Calculated properties

Formula; Case; Theory; Remark; Result
aqueous cleavage of the Hf-O bond of Hf(OH)₃-OY(OH)₂(H₂O) (a cluster model of doped or mixed HfO₂) by H₃PO₄; pathway with the entering group first bound to the metal, at 1 M etchant with 3 more explicit waters; PBE0-D3(BJ)/SMD//B3LYP-D4; "this method missed its lab check; the change with temperature is unreliable; the metal has fewer neighbors than in many solids, so may react far more easily than its film; the metal may hold too few waters; ωB97M-V's barriers on metals are below measured ones; forms with a further bridge, which can be much lower, were left out"; "log10 k (Eyring, per bond, k in s⁻¹, 80 °C, 1 M etchant) 5.1; log10 k (Eyring, per bond, k in s⁻¹, 160 °C, 1 M etchant) 6.5"
solution-phase oxidation of the Si-Si linkage of SiF₃-Si(SiH₃)₂GeH₃ (a molecular cluster representing SiGe) by HO₂⁻ in water; 3 additional explicit water molecules, 1 M etchant, stepwise oxidation; PBE0-D3(BJ)/SMD//B3LYP-D4; "this method missed its lab check; the change with temperature is unreliable"; log10 k (Eyring, per bond, k in s⁻¹, 80 °C, 1 M etchant) 6.8
Si–C bond cleavage in the SiC or SiCO cluster model SiF₃-C(SiH₃)₃ by F⁻ in aqueous solution; 3 additional explicit H₂O, etchant at 1 mol L⁻¹, associative reaction path; ωB97M-V/C-PCM//B3LYP-D4; "this method missed its lab check; the change with temperature is unreliable; rough, as its top isn't a saddle"; log10 k (Eyring, per bond, k in s⁻¹, 80 °C, 1 M etchant) -1.6
attack of H₃PO₄(aq) that breaks the Si–N bond of Si(OH)₃-NHSiH₃ (a cluster representing silicon nitride); no extra explicit waters, [etchant] = 1 mol/L, by an associative mechanism; PBE0-D3(BJ)/SMD//B3LYP-D4; "this method missed its lab check; the change with temperature is unreliable; ωB97M-V's Si-N barriers are far below those from measured etch rates"; "log10 k (Eyring, per bond, k in s⁻¹, 80 °C, 1 M etchant) 7.5; log10 k (Eyring, per bond, k in s⁻¹, 160 °C, 1 M etchant) 6.8"
wet-etch step in which H₃PO₄ in water breaks the W-O bond of the WO₃ cluster model WO₂(OH)-OWO₂OH; 1 more explicit water molecule(s), etchant 1 M, mechanism in which the metal first takes up the new group; ωB97M-V/C-PCM//B3LYP-D4; "this method missed its lab check; the change with temperature is unreliable; the metal has fewer neighbors than in many solids, so may react far more easily than its film; the metal may hold too few waters; ωB97M-V's barriers on metals are below measured ones; forms with a further bridge, which can be much lower, were left out"; "log10 k (Eyring, per bond, k in s⁻¹, 80 °C, 1 M etchant) 5.3; log10 k (Eyring, per bond, k in s⁻¹, 160 °C, 1 M etchant) 6.8"
the aqueous cleavage of the Si-Si bond of SiH(OSiH3)2-SiH3 (a cluster model of silicon's native oxide) by NH2O⁻; 3 further explicit waters, etchant at 1 mol/L, associative path; r²SCAN-D4/SMD//B3LYP-D4; "this method missed its lab check; the change with temperature is unreliable"; log10 k (Eyring, per bond, k in s⁻¹, 80 °C, 1 M etchant) 7.3
rupture of the Si–O linkage of SiF₃-OSiH₃ (a molecular model of SiO₂) on attack by HF together with H₃PO₄ in water; 1 M pre-complexed etchant, +3 explicit H2O, associative route; r²SCAN-D4/SMD//B3LYP-D4; this method missed its lab check; base-10 logarithm of the per-bond Eyring rate in s⁻¹ at 25 °C and a pre-associated etchant concentration of 1 mol L⁻¹ 6.3
aqueous In–P oxidation reaction between H₂O₂ and the In(OH)₂(H₂O)–PH₂ molecular cluster model of InP; 4 additional explicit water molecules, 1 M etchant, stepwise oxidation; r²SCAN-D4/SMD//B3LYP-D4; "this method missed its lab check; the change with temperature is unreliable; B3LYP-D4 and ωB97M-V disagree, so the saddle may be misplaced; the metal has fewer neighbors than in many solids, so may react far more easily than its film; the metal may hold too few waters; ωB97M-V's barriers on metals are below measured ones"; log10 k (Eyring, per bond, k in s⁻¹, 80 °C, 1 M etchant) 3.0
the aqueous cleavage of the Si-Ge bond of SiH2(GeH3)-GeH3 (a cluster model of SiGe) by F⁻; no further explicit waters, etchant at 1 mol/L, associative path; LC-ωPBE-D3(BJ)/SMD//B3LYP-D4; "this method missed its lab check; the change with temperature is unreliable; rough, as its top isn't a saddle; with so few waters the barrier may be far off; ωB97M-V's barriers for Ge and SiGe are far above those from measured etch rates"; log10 k (Eyring, per bond, k in s⁻¹, 80 °C, 1 M etchant) 7.2
aqueous Sc-O scission with the HF/H₃O⁺ pair as the etchant (ScCl₂(H₂O)-OSc(OH)₂(H₂O) cluster for Sc₂O₃); with 3 extra waters treated explicitly, 1 mol L⁻¹ preassembled etchant, metal first coordinates the incoming group; r²SCAN-D4/SMD//B3LYP-D4; "this method missed its lab check; the change with temperature is unreliable; the metal has fewer neighbors than in many solids, so may react far more easily than its film; the metal may hold too few waters; ωB97M-V's barriers on metals are below measured ones; forms with a further bridge, which can be much lower, were left out"; base-10 logarithm of the per-bond Eyring rate in s⁻¹ at 80 °C and a pre-associated etchant concentration of 1 mol L⁻¹ 6.7
Si-N bond breaking in silicon nitride (modeled by the cluster Si(NH₂)F₂-N(SiH₃)₂) by an aqueous etchant of HF plus HCl; 1 M pre-complexed etchant, +3 explicit H2O, associative route; ωB97M-V/C-PCM//B3LYP-D4; "this method missed its lab check; the change with temperature is unreliable; a structure keeps a stray imaginary mode; probably overstates the barrier, as another protonated group would leave first; ωB97M-V's Si-N barriers are far below those from measured etch rates"; base-10 logarithm of the per-bond Eyring rate in s⁻¹ at 80 °C and a pre-associated etchant concentration of 1 mol L⁻¹ 8.2
Si-O bond breaking by H2O in the water-solvated SiF₃-OSi(OH)₃ cluster model of SiO₂; neat H₂O, associative path, 2 added explicit H₂O; DLPNO-CCSD(T)/CBS//B3LYP-D4 plus ωB97M-V/SMD solvation; "this method missed its lab check; the change with temperature is unreliable"; "log10 k (Eyring, per bond, k in s⁻¹, 80 °C, pure water) 4.7; log10 k (Eyring, per bond, k in s⁻¹, 160 °C, pure water) 4.5"
Ta–N bond scission in TaO(OH)₂-NHTaO(OH)₂ (oxidized Ta nitride surface cluster) by aqueous H₂O₂ with retention of the O–O bond; pathway with the entering group first bound to the metal, at 1 M etchant with 3 more explicit waters; ωB97M-V/C-PCM//B3LYP-D4; "this method missed its lab check; the change with temperature is unreliable; the metal has fewer neighbors than in many solids, so may react far more easily than its film; the metal may hold too few waters; ωB97M-V's barriers on metals are below measured ones; forms with a further bridge, which can be much lower, were left out"; log10 k (Eyring, per bond, k in s⁻¹, 80 °C, 1 M etchant) 6.1
wet-etch step in which HF in water breaks the Si-O bond of the SiGe cluster model SiH(GeH₃)₂-OH; 3 additional explicit H₂O, etchant at 1 mol L⁻¹, associative reaction path; ωB97M-V/C-PCM//B3LYP-D4; "this method missed its lab check; the change with temperature is unreliable"; log10 k (Eyring, per bond, k in s⁻¹, 80 °C, 1 M etchant) 1.4
wet-etch step in which HCl in water breaks the V-O bond of the V₂O₅ cluster model VO(OH)₂-OVO(OH)₂; with 3 extra waters treated explicitly, 1 mol L⁻¹ preassembled etchant, metal first coordinates the incoming group; LC-ωPBE-D3(BJ)/SMD//B3LYP-D4; "this method missed its lab check; the metal has fewer neighbors than in many solids, so may react far more easily than its film; the metal may hold too few waters; ωB97M-V's barriers on metals are below measured ones; forms with a further bridge, which can be much lower, were left out"; base-10 logarithm of the per-bond Eyring rate in s⁻¹ at 25 °C and a pre-associated etchant concentration of 1 mol L⁻¹ 4.0
OH⁻-induced Ge-H bond rupture in the GeH(SiH₃)₂-H cluster of SiGe, with N(CH₃)₄⁺, in water; extra explicit H2O: 3, etchant: 1 mol/L, preassociated, pathway: direct, no adduct; LC-ωPBE-D3(BJ)/SMD//B3LYP-D4; "this method missed its lab check; the change with temperature is unreliable; rough, as its top isn't a saddle; ωB97M-V's barriers for Ge and SiGe are far above those from measured etch rates"; base-10 logarithm of the per-bond Eyring rate in s⁻¹ at 80 °C and a pre-associated etchant concentration of 1 mol L⁻¹ -7.8
aqueous Si-O scission with the H₃PO₄/H₃O⁺ pair as the etchant (Si(OSiH₃)F₂-OSiH₃ cluster for SiO₂); 1 M pre-complexed etchant, +3 explicit H2O, associative route; LC-ωPBE-D3(BJ)/SMD//B3LYP-D4; "this method missed its lab check; the change with temperature is unreliable"; "base-10 logarithm of the per-bond Eyring rate in s⁻¹ at 80 °C and a pre-associated etchant concentration of 1 mol L⁻¹ 0.6; base-10 logarithm of the per-bond Eyring rate in s⁻¹ at 160 °C and a pre-associated etchant concentration of 1 mol L⁻¹ 0.9"
Ge–O bond cleavage by aqueous F⁻ in Ge(OH)₃-OSiH₃ (a cluster model of SiGe oxide); 1 further explicit water, etchant at 1 mol/L, associative path; PBE0-D3(BJ)/SMD//B3LYP-D4; "this method missed its lab check; the change with temperature is unreliable; with so few waters the barrier may be far off"; log10 k (Eyring, per bond, k in s⁻¹, 80 °C, 1 M etchant) 5.2
aqueous cleavage of the Si-N bond of Si(OPO(OH)2)(OH)2-NHSiH3 (a cluster model of nitride in phosphoric acid) by F⁻ with NH4⁺; 1 M pre-complexed etchant, +3 explicit H2O, associative route; ωB97M-V/C-PCM//B3LYP-D4; "this method missed its lab check; the change with temperature is unreliable; a deeper minimum may come first, from which it would be higher; ωB97M-V's Si-N barriers are far below those from measured etch rates"; base-10 logarithm of the per-bond Eyring rate in s⁻¹ at 80 °C and a pre-associated etchant concentration of 1 mol L⁻¹ 5.8
aqueous Ge–Si oxidation reaction between H₂O₂ and the GeH(OH)₂–SiH₃ molecular cluster model of SiGe; 3 additional explicit water molecules, 1 M etchant, stepwise oxidation; r²SCAN-D4/SMD//B3LYP-D4; "this method missed its lab check; the change with temperature is unreliable; ωB97M-V's barriers for Ge and SiGe are far above those from measured etch rates"; log10 k (Eyring, per bond, k in s⁻¹, 80 °C, 1 M etchant) 1.5
the aqueous cleavage of the Si-H bond of Si(OH)-H on an edge of a ten-atom cage cut from silicon and capped with H, as on a (100) face (a cluster model of silicon) by NH2O⁻; 3 further explicit waters, etchant at 1 mol/L, associative path; LC-ωPBE-D3(BJ)/SMD//B3LYP-D4; "this method missed its lab check; the change with temperature is unreliable"; log10 k (Eyring, per bond, k in s⁻¹, 80 °C, 1 M etchant) 5.0
the aqueous cleavage of the Ti-O bond of Ti(OH)2F-OTi(OH)3 (a cluster model of TiO2) by HF; 3 further explicit waters, etchant at 1 mol/L, a path on which the metal first binds the new group; r²SCAN-D4/SMD//B3LYP-D4; "this method missed its lab check; the change with temperature is unreliable; the metal has fewer neighbors than in many solids, so may react far more easily than its film; the metal may hold too few waters; ωB97M-V's barriers on metals are below measured ones; forms with a further bridge, which can be much lower, were left out"; log10 k (Eyring, per bond, k in s⁻¹, 80 °C, 1 M etchant) 4.2
OH⁻ attack on the Ge-Ge bond of Ge(OGeH₃)(GeH₃)₂-GeH₃ in aqueous solution (cluster model of native-oxide-covered germanium); 3 additional explicit water molecules, 1 M etchant, direct pathway without adduct formation; PBE0-D3(BJ)/SMD//B3LYP-D4; "this method missed its lab check; the change with temperature is unreliable; ωB97M-V's barriers for Ge and SiGe are far above those from measured etch rates"; log10 k (Eyring, per bond, k in s⁻¹, 80 °C, 1 M etchant) -1.5
the aqueous cleavage of the Ga-N bond of GaCl2(H2O)-NHGa(OH)2(H2O) (a cluster model of GaN) by H3PO4; 3 further explicit waters, etchant at 1 mol/L, a path on which the metal first binds the new group; r²SCAN-D4/SMD//B3LYP-D4; "this method missed its lab check; the change with temperature is unreliable; the metal has fewer neighbors than in many solids, so may react far more easily than its film; the metal may hold too few waters; ωB97M-V's barriers on metals are below measured ones; forms with a further bridge, which can be much lower, were left out"; "log10 k (Eyring, per bond, k in s⁻¹, 80 °C, 1 M etchant) 4.1; log10 k (Eyring, per bond, k in s⁻¹, 160 °C, 1 M etchant) 5.6"
the aqueous cleavage of the Si-F bond of Si(SiH3)3-F (a cluster model of silicon after a halogen's etch) by OH⁻; 6 further explicit waters, etchant at 1 mol/L, associative path; PBE0-D3(BJ)/SMD//B3LYP-D4; "this method missed its lab check; the change with temperature is unreliable"; log10 k (Eyring, per bond, k in s⁻¹, 80 °C, 1 M etchant) 9.2
Si–O bond cleavage in Si(OH)₃-OSi(OSiH₃)₃ (a cluster model of SiO₂) by HF₂⁻ in aqueous solution; 3 additional explicit H₂O, etchant at 1 mol L⁻¹, associative reaction path; ωB97M-V/C-PCM//B3LYP-D4; "this method missed its lab check; the change with temperature is unreliable"; log10 k (Eyring, per bond, k in s⁻¹, 80 °C, 1 M etchant) 2.6
the aqueous cleavage of the Si-O bond of Si(OH)-O at a corner of the cube Si8O12, whose other corners bear H (a cluster model of SiO2) by HF with H3O⁺; 3 further explicit waters, etchant at 1 mol/L, its parts already together, associative path; r²SCAN-D4/SMD//B3LYP-D4; "this method missed its lab check; the change with temperature is unreliable"; base-10 logarithm of the per-bond Eyring rate in s⁻¹ at 80 °C and a pre-associated etchant concentration of 1 mol L⁻¹ 0.4
Si(NH₂)₂(OH)-NHSiH₃ + H2O reaction in aqueous solution (Si–N cleavage, silicon nitride cluster model); no extra explicit waters, [etchant] = 1 mol/L, by an associative mechanism; r²SCAN-D4/SMD//B3LYP-D4; "this method missed its lab check; the change with temperature is unreliable; probably overstates the barrier, as another protonated group would leave first; ωB97M-V's Si-N barriers are far below those from measured etch rates"; "log10 k (Eyring, per bond, k in s⁻¹, 80 °C, pure water) -0.6; log10 k (Eyring, per bond, k in s⁻¹, 160 °C, pure water) 1.0"
reaction in which peracetic acid oxidizes the Ge–Si bond of the SiGe model cluster Ge(GeH₃)(SiH₃)(OH)–SiH₃ in water; 3 additional explicit water molecules, 1 M etchant, stepwise oxidation; ωB97M-V/C-PCM//B3LYP-D4; "this method missed its lab check; the change with temperature is unreliable; the vibrations don't confirm a saddle; ωB97M-V's barriers for Ge and SiGe are far above those from measured etch rates"; log10 k (Eyring, per bond, k in s⁻¹, 80 °C, 1 M etchant) -0.9
Si–F bond cleavage in Si(OH)₃-F via acid hydrolysis with H₃O⁺ in water; no extra explicit waters, [etchant] = 1 mol/L, by an associative mechanism; PBE0-D3(BJ)/SMD//B3LYP-D4; "this method missed its lab check; the change with temperature is unreliable; with so few waters the barrier may be far off"; "log10 k (Eyring, per bond, k in s⁻¹, 80 °C, 1 M etchant) -8.4; log10 k (Eyring, per bond, k in s⁻¹, 160 °C, 1 M etchant) -5.6"
Si-Si scission by HF₂⁻(aq) (Si model cluster: Si(SiH₃)(OH)₂-SiH₃); 6 additional explicit H₂O, etchant at 1 mol L⁻¹, associative reaction path; ωB97M-V/C-PCM//B3LYP-D4; "this method missed its lab check; the change with temperature is unreliable"; log10 k (Eyring, per bond, k in s⁻¹, 80 °C, 1 M etchant) 3.1
Al–O bond cleavage in AlCl₂(H₂O)-OAl(OH)₂(H₂O) (a cluster model of Al₂O₃) by HF₂⁻ in aqueous solution; pathway with the entering group first bound to the metal, at 1 M etchant with 3 more explicit waters; ωB97M-V/C-PCM//B3LYP-D4; "this method missed its lab check; the change with temperature is unreliable; the metal has fewer neighbors than in many solids, so may react far more easily than its film; the metal may hold too few waters; ωB97M-V's barriers on metals are below measured ones; forms with a further bridge, which can be much lower, were left out"; log10 k (Eyring, per bond, k in s⁻¹, 80 °C, 1 M etchant) 6.6